r2SCAN+rVV10 gives LaInSe3 in Pnma a volume of 24.9 Å³ per atom.